Li3Ag3Sn2 (Pmm2), +2% biaxial strain in the (001) plane, other dimensions held | PET-OMAD-S (machine-learned potential) | energy relative to the unstrained cell: 6.205 meV/atom | mean in-plane stress, positive in tension: 2.615 GPa
tetragonal CoZnTe₂ (P4̄m2) | B3LYP | largest spin moment on one atom: 2.244 μB